First-principles data

## YMn7O12 [Im-3]
PBEsol+DMFT results
remark: not the ground state
largest long-lived d-shell local moment in the paramagnetic state: 3.961 Bohr magnetons
maximum equal-time d-shell moment: 4.039 Bohr magnetons

## HfTaNbN3 [No. 156], neutral hafnium vacancy defect (site 2 of 2), 48 atoms per supercell, pure elements as reference
MACE-MPA-0 (machine-learned potential) results
defect formation enthalpy ΔHf: 2.01 eV

## Co2PtNi8 [C2/m], (001) surface, 5.4 Å film
r²SCAN results
magnetic moment: 0.99 μ_B/atom

## Li4CdP2 [No. 166], neutral lithium vacancy defect (6-fold site), 28 atoms per supercell, pure elements as reference
GGA-PBEsol results
defect formation enthalpy ΔHf: 2.04 eV

## TaWIr6 [No. 123], neutral tantalum-on-iridium antisite (site 1 of 2), 32 atoms per supercell, pure elements as reference
PET-MAD-S 1.6 (machine-learned potential) results
defect formation enthalpy ΔHf: 0.54 eV

## Hf4ZrS9Se [No. 156]
rev-vdW-DF2 results
theoretical largest Eg near the Fermi energy: 0.445 eV
theoretical HOMO-LUMO gap: 0.445 eV

## KLi2LuSb2 [No. 164]
PET-OMAD-S (machine-learned potential) results
formation enthalpy: -0.70 eV atom⁻¹

## MnBi2Te4 [No. 2], neutral bismuth-on-tellurium antisite (site 3 of 4), 28 atoms per supercell, pure elements as reference
MACE-MPA-0 (machine-learned potential) results
remark: not the ground state
defect formation enthalpy ΔHf: 0.72 eV

## GdSF [No. 129]
PBEsol+SOC results
remark: doubtful
largest on-site spin moment: 6.744 Bohr magnetons
maximum absolute local orbital moment: 0.026 Bohr magnetons

## Ga3Al2PAs4 [No. 8], (010) facet, film thickness 6.0 Å
r2SCAN+D3(BJ)-ATM results
electron affinity (EA): 4.87 eV

## Ca2AsI [No. 166], (11-20) facet, film thickness 6.5 Å
HSE results
avg. NN distance rNN: 2.944 Å
height difference between the highest and lowest nuclei in the film: 4.414 Å
shortest interatomic contact: 2.763 Å

## Ca2SnTe3 [No. 164], (11-20) facet, film thickness 6.7 Å
GGA-PBEsol results
surface energy γ: 0.65 J m-2

## SnZrNb2S8 [No. 156], neutral sulfur-on-tin antisite, cell size N_atoms = 48
DFT-LDA results
electronic DOS in a window of about ±0.4 eV centered on the Fermi energy: 0.360 states/eV per atom

## ZrS [No. 129], (100) facet, film thickness 8.9 Å
GGA-PBEsol results
electronic DOS in a window of about ±0.2 eV centered on the Fermi energy: 0.655 states/eV per atom

## LaGa3Al4O12 [No. 8]
HSE results
average distance from La to its 7 nearest neighbors: 2.466 Å
average distance from Ga to its 7 nearest neighbors: 2.285 Å

## NaSbS2, (001)-oriented slab, thickness ≈ 11 Å
GW (G0W0 from r2SCAN) results
theoretical direct gap Eg,dir: 1.460 eV

## Ta4CoP [No. 124], (101) facet, film thickness 3.8 Å
r²SCAN results
avg. NN distance rNN: 2.499 Å
height difference between the highest and lowest nuclei in the film: 2.683 Å
shortest interatomic contact: 2.313 Å

## Nb12PtSn3 [Pmmm], neutral Nb vacancy (site 1 of 5), 32-atom cell
HSE results
electronic DOS in a window of about ±0.4 eV centered on the Fermi energy: 0.720 states/eV per atom

## Nb2MoSe2Te4 [No. 156], sulfur replacing tellurium (site 3 of 4), substituted fraction x = 1/16
rVV10 results
substitutional energy: -1.41 eV

## ScFeGe [I4/mmm], Si substituting for Ge, 1 in 10
PBEsol+DMFT results
largest long-lived d-shell local moment in the paramagnetic state: 0.328 Bohr magnetons
maximum equal-time d-shell moment: 1.745 Bohr magnetons

## InSbS [No. 12]
r2SCAN+D3(BJ) results
a: 12.28 Å
length of lattice vector b: 3.985 Å
c: 7.867 Å

## KGaTe2 [C2/m]
PET-MAD-S 1.6 (machine-learned potential) results
average volume per atom: 31.1 Å³/atom

## Ba2CPNBr2 [No. 8]
r²SCAN results
bulk modulus: 29 GPa

## In6Se5S [No. 156]
r2SCAN+D3(BJ)-ATM results
theoretical largest Eg near the Fermi energy: 0.864 eV
theoretical HOMO-LUMO gap: 0.864 eV